Simulation summary

Task: estimate the MACE-MPA-0 (machine-learned potential) result for CuRuTaTi [F$\bar{4}$3m] (under 6 GPa).
Answer: frequency of the lowest Γ-point optical mode (negative values denote imaginary frequencies) 119.1 cm-1